harmonic transition-state theory on rev-vdW-DF2 run on BH3* + Cl* → BH2* + HCl* on Mo(110) predosed to 8.9 Cl per nm², surface cell area 1.12 nm² (remark: this method missed its lab check on clean surfaces' barriers; the layer rearranges into a higher form than its reference, and a lower one may exist) finished: log10 of the forward reaction rate per site in s⁻¹ at unit coverages and 200 °C = 2.3, log10 of the forward reaction rate per site in s⁻¹ at unit coverages and 300 °C = 4.3, log10 of the forward reaction rate per site in s⁻¹ at unit coverages and 400 °C = 5.7, 300 °C reverse rate constant per site at unit coverages, log10(k/s⁻¹) = 5.3
harmonic transition-state theory on rev-vdW-DF2 run on decomposition of surface-bound CH3C(CH2)(O)C(CH2)CH2 to surface-bound CH3C(CH2)(O)C(CH)CH2 and hydrogen adatom on Ru(10-11) (remark: this method missed its lab check on barriers) finished: log₁₀ of the forward rate constant kf (s⁻¹) at 200 °C = 8.8, log₁₀ of the forward rate constant kf (s⁻¹) at 300 °C = 9.6, log₁₀ of the forward rate constant kf (s⁻¹) at 400 °C = 10.1, 300 °C reverse rate constant per site at unit coverages, log10(k/s⁻¹) = 6.1
harmonic transition-state theory on optB88-vdW//rev-vdW-DF2 run on decomposition of surface-bound Ir(CH2CHCHCH2) to surface-bound Ir(CH2CHCCH2) and hydrogen adatom on Ir(111) (remark: the same calculation in rev-vdW-DF2 missed its lab check on barriers) finished: log₁₀ of the forward rate constant kf (s⁻¹) at 200 °C = 2.8, log₁₀ of the forward rate constant kf (s⁻¹) at 300 °C = 4.4, log₁₀ of the forward rate constant kf (s⁻¹) at 400 °C = 5.5, 300 °C reverse rate constant per site at unit coverages, log10(k/s⁻¹) = 6.0
harmonic transition-state theory on RPBE//rev-vdW-DF2 run on the reaction RhCl(CO)2* → Rh(CO)2* + Cl* on Rh(111) precovered with 9.9 O per nm², 1.01 nm² cell (remark: the layer rearranges into a higher form than its reference, and a lower one may exist; the search may have missed a lower arrangement of the layer) finished: log₁₀ of the forward rate constant kf (s⁻¹) at 200 °C = 5.3, log₁₀ of the forward rate constant kf (s⁻¹) at 300 °C = 6.7, log₁₀ of the forward rate constant kf (s⁻¹) at 400 °C = 7.6, 300 °C reverse rate constant per site at unit coverages, log10(k/s⁻¹) = 10.0, log10 of the reactive sticking coefficient at 300 °C, neglecting site blocking by the layer = -8.5